crystal & space group & case & functional & molecular adsorption energy of CH$_4$ with the functional used [eV] \\
\hline
SmVO3 & Pnma & (121) surface & r²SCAN & -0.15 \\